Formula & Symmetry & Case & Functional & Remark & Result & expt. \\
\hline
CoWP(001) surface & #62 & thickness t = 6.7 Å & PBEsol & - & mean distance to the closest neighbouring atom 2.235 Å; film thickness measured between the outermost atomic centers 5.446 Å; minimum interatomic distance 2.139 Å & - \\
CuCrAsBr(11$\bar{2}$0) surface & #160 & thickness t = 7.4 Å & PBE & - & mean distance to the closest neighbouring atom 2.403 Å; film thickness measured between the outermost atomic centers 6.409 Å; minimum interatomic distance 2.371 Å & - \\
cuprite cuprous oxide & - & - & PBEsol & - & calculated largest gap near E$_{F}$ 0.596 eV; calculated occupied-unoccupied gap 0.596 eV & band gap = 2.17 eV (0 K, direct) \\
Sn$_{3}$S$_{2}$Se$_{4}$ & #146 & two-dimensional structure, layer count 2 & PBE+D3 & doubtful & ionization energy 6.3 eV & - \\